| Formula | System | Theory | Remark | Result |
|---|---|---|---|---|
| dimerized Si(100) (2×1) fully covered by OH/H pairs, one per dimer, with the OH groups in line along one side of the row | C atom (in CO; bonded to O, and to 2 Si of the surface) of reacted CO (inserted into a surface Si-Si bond), θ = 0.85 nm⁻² | HSE06 ΔSCF on r2SCAN+rVV10 geometries | other products may be lower; less sure, as electrons probably drifted into a level that the hole pulls down | binding energy E$_{b}$ of the carbon 1s level with respect to the vacuum level of the surface without adsorbates (calibrated to one measured line) 290.07 eV |
| Ru(0001) (clean surface) | C atom (in CH3; bonded to 3 H, and to 3 Ru of the surface) of reacted HfCp2Me2 (split into C11H13Hf (on Ru) and CH3 (on Ru)), θ = 0.99 nm⁻² | r2SCAN ΔSCF on r2SCAN+rVV10 geometries | its lab check passed, but had no case like this; other products may be lower | C 1s binding energy (referenced to the Fermi level, calibrated to one measured line) 284.26 eV |
| dehydrated a-SiO$_{2}$ (strained, exposed Si sites, 1.4 free OH nm⁻²) | C atom (in C3H8N; bonded to 2 H, N and C; one of 2 alike) of reacted Hf(NEtMe)4 (split into C6H16HfN2 (on O and Si) and 2 × C3H8N (on Si)), θ = 0.69 nm⁻² | HSE06 ΔSCF on r2SCAN+rVV10 geometries | its lab check passed, but had no case like this; one small patch, and a learned potential made the glass; the surface is metastable, as it has a lower form; other products may be lower | binding energy E$_{b}$ of the carbon 1s level with respect to the vacuum level of the surface without adsorbates (calibrated to one measured line) 291.15 eV |
| hydroxylated monoclinic HfO2(-111), with 2.3 terminal OH and 2.3 bridging OH per nm² | C atom (bonded to H, 2 C and Ru, and to Hf of the surface) of intact adsorbed RuCp2, coverage 0.76 per nm² | HSE06 ΔSCF on r2SCAN+rVV10 geometries | its lab check passed, but had no case like this | binding energy E$_{b}$ of the carbon 1s level with respect to the vacuum level of the surface without adsorbates (calibrated to one measured line) 289.79 eV |
| Mo(110) (clean surface) | C atom (in C8H10O2Ru; bonded to O and Ru, and to 3 Mo of the surface; one of 2 alike) of reacted tricarbonyl(2,3-dimethylbutadiene)ruthenium (split into C8H10O2Ru (on Mo) and CO (on Mo)), θ = 0.89 nm⁻² | r2SCAN ΔSCF on r2SCAN+rVV10 geometries | its lab check passed, but had no case like this; other products may be lower | C 1s binding energy (referenced to the Fermi level, calibrated to one measured line) 284.49 eV |
| bare NiAl (110) substrate | C atom (bonded to 2 H, and to 2 Ni and Al of the surface) of intact adsorbed CH2, θ = 1.08 nm⁻² | PBEsol ΔSCF on r2SCAN+rVV10 geometries | its lab check passed, but had no case like this | C 1s binding energy (referenced to the Fermi level, calibrated to one measured line) 283.25 eV |
| bare RuAl (110) substrate | C atom (in C4F3; bonded to 2 F and C) of reacted hexafluorobutadiene (split into 3 × F (on Al and Ru) and C4F3 (on Al and Ru)), θ = 1.00 nm⁻² | r2SCAN ΔSCF on r2SCAN+rVV10 geometries | its lab check passed, but had no case like this; other products may be lower | C 1s binding energy (referenced to the Fermi level, calibrated to one measured line) 288.07 eV |
| bare (0001)-oriented β-Si$_{3}$N$_{4}$ surface | C atom (bonded to 3 H and N; one of 2 alike) of intact adsorbed HNMe2, θ = 0.67 nm⁻² | r2SCAN ΔSCF on r2SCAN+rVV10 geometries | its lab check passed, but had no case like this; the surface is metastable, as it has a lower form | binding energy E$_{b}$ of the carbon 1s level with respect to the vacuum level of the surface without adsorbates (calibrated to one measured line) 291.71 eV |
| amorphous Al$_{2}$O$_{3}$ with a surface OH density of 7.2 nm⁻² | C atom (bonded to H, N and C; one of 2 alike) of intact adsorbed pyridine, θ = 0.90 nm⁻² | HSE06 ΔSCF on r2SCAN+rVV10 geometries | one small patch, and a learned potential made the glass; the surface is metastable, as it has a lower form; less sure, as electrons probably drifted into a level that the hole pulls down | binding energy E$_{b}$ of the carbon 1s level with respect to the vacuum level of the surface without adsorbates (calibrated to one measured line) 291.69 eV |
| bare TiN(100) | C atom (in C8H10O2Ru; bonded to 3 H and C; 3.3 Å above the adsorbate-free surface's top heavy atom) of the adsorbed product of the step Ru(dmbd)(CO)3 → Ru(dmbd)(CO)2* + CO* (dmbd = 2,3-dimethylbutadiene), coverage 0.86 per nm² | PBEsol ΔSCF on r2SCAN+rVV10 geometries | its lab check passed, but had no case like this; the product may have lower forms | C 1s binding energy (referenced to the Fermi level, calibrated to one measured line) 285.25 eV |
| amorphous InGaZnO$_{4}$ with a surface OH density of 6.9 nm⁻² | C atom (bonded to 3 H and C; one of 4 alike) of intact adsorbed Si(OEt)4, θ = 0.86 nm⁻² | PBEsol ΔSCF on r2SCAN+rVV10 geometries | its lab check passed, but had no case like this; one small patch, and a learned potential made the glass; the surface is metastable, as it has a lower form; partly dissociated, with a bond stretched by over 18%; a bond of the surface opens | binding energy E$_{b}$ of the carbon 1s level with respect to the vacuum level of the surface without adsorbates (calibrated to one measured line) 289.38 eV |